Simulation summary

β-Si3N4(0001) with 6.0 OH and 6.0 NH per nm², etch step (*N)2SiF2 + HF(g) + NH3(g) → (*N)SiF3 + *NH + NH3(g) (HF breaking the Si-N back bond, with NH3 as the proton's relay; once the site has reacted with 1 HF; the site also has a dative bond to *NH2), 1.50 nm² cell
functional: rev-vdW-DF2//r²SCAN+rVV10
remark: r2SCAN+rVV10 missed its lab check on barriers; a higher saddle may lie on the way; a lower path may exist; the saddle covers only a later part of the step; the saddle covers only part of the step; the surface is metastable, as it has a lower form
reverse barrier (from the adsorbed products): 1.25 eV

fluorinated (-111) surface of monoclinic ZrO2 with 18.0 F atoms per nm², etch step *ZrF5 + *O + HF(g) + H2O(g) → *ZrF5-F + *O-H + H2O(g) (HF splitting its H-F bond over ZrF5 and O, with H2O as the proton's relay), 1.33 nm² supercell
functional: HSE06-D3(BJ)//r²SCAN+rVV10
remark: not checked against measurements; a barrierless path may exist; a higher saddle may lie on the way; other bonds change too; the product is barely a minimum; the product isn't quite the equation's; the saddle covers only a later part of the step; the saddle covers only part of the step; the saddle may be that of another motion; the surface is metastable, as it has a lower form
reverse barrier (from the adsorbed products): 0.01 eV

clean 2×1-reconstructed Si(001) surface containing rebonded SB steps, reaction H2O(g) → OH* + H* (dissociative adsorption) at two neighbouring rebonded atoms at a step's foot (bare Si and bare Si), 4.73 nm² supercell
functional: HSE06-D3(BJ)//r²SCAN+rVV10
remark: r2SCAN+rVV10 missed its lab check on barriers; a structure isn't fully relaxed; its electronic state is in doubt; the steps were kept buckled, though a level form with spins is lower in some methods
reverse barrier: 1.99 eV

oxygen atom at a regular site near the amorphous Al2O3/amorphous In3GaZn2O8 interface, 2.3 Å into the amorphous In3GaZn2O8 from interface 1, total charge +1, reaction: O-H → H on another O, sought towards the channel's middle
functional: r2SCAN
remark: one path at one site in one model; not checked against measurements
reverse barrier: 0.99 eV

SiO2/Si0.75Ge0.25(001) strained to Si, Si dangling bond (backed by two Si and one Ge, a centre of the Pb family) near the interface, 0.9 Å into the Si0.75Ge0.25 from interface 1, total charge -1, reaction: Si-H + H in a bond of the channel → bare Si + H2
functional: r2SCAN
remark: one path at one site in one model; the bonds that change differ from those named; the products have a lower arrangement; the same calculation in HSE06 missed its lab check
reverse barrier: 0.71 eV
reaction energy (final less initial state): 0.11 eV

Si(001)/Si4O5N2 system, Si dangling bond (backed by three Si, a centre of the Pb family) near the interface, 0.9 Å into the Si from interface 1, total charge 0, reaction: Si-H + HF → Si-F + H2
functional: r2SCAN
remark: one path at one site in one model; not checked against measurements
reverse barrier: 1.96 eV

Si dangling bond back-bonded to two Si and one O near the interface of the HfO2/SiO2/Si(001) stack, 0.5 Å into the Si from interface 4, the lower (001) face of Si against SiO2, total charge 0, reaction: Si-H + H′2 → Si-H′ + HH′
functional: HSE06
remark: one path at one site in one model; this method missed its lab check
reverse barrier: 2.28 eV

clean GaAs(001)-c(4×4)β, reaction SiH4(g) → SiH3* + H* (dissociative adsorption) at the two atoms of one dimer (bare As and bare As), the dimer is the middle one of its block, 1.28 nm² cell
functional: HSE06-D3(BJ)//r²SCAN+rVV10
remark: r2SCAN+rVV10 missed its lab check on barriers; other bonds change too
reverse barrier: 0.76 eV

fluorinated (-111) surface of monoclinic HfO2 with 18.3 F atoms per nm², etch step *HfF5 + *O + HF(g) + HF(g) → *HfF5-F + *O-H + HF(g) (HF splitting its H-F bond over HfF5 and O, with a second HF as the proton's relay), 1.31 nm² supercell
functional: rev-vdW-DF2//r²SCAN+rVV10
remark: not checked against measurements; other bonds change too; the barrier may be largely the molecule's release from another site; the product isn't quite the equation's; the surface is metastable, as it has a lower form
reverse barrier (from an intermediate): 0.44 eV

hydroxylated α-Al2O3(0001), with 15.3 bridging OH per nm², reaction O-H* + ZrCl4 → O-ZrCl3* + HCl (first ligand exchange), 1.37 nm² cell
functional: rev-vdW-DF2//r²SCAN+rVV10
remark: r2SCAN+rVV10 missed its lab check on barriers; other bonds change too
reverse barrier (from the adsorbed products): 0.84 eV

near-interfacial V_O in an amorphous Al2O3/InGaZn4O7 bilayer, both layers amorphous, 6.7 Å into the amorphous InGaZn4O7 from interface 2, total charge +1, reaction: H in the O vacancy → the vacancy + H on a nearby anion
functional: HSE06
remark: one path at one site in one model; the products have a lower arrangement; not checked against measurements
reverse barrier: 1.69 eV
reaction energy (final less initial state): -0.25 eV

clean (10-10) facet of GaN, etch step PF3(g) → F (on 1 Ga) + PF2 (on 1 Ga and 1 N) (PF3 breaking its P-F bond), cell area 0.99 nm²
functional: rev-vdW-DF2//r²SCAN+rVV10
remark: not checked against measurements; the path starts from an adduct; the saddle covers only a later part of the step; the saddle covers only part of the step
reverse barrier: 1.30 eV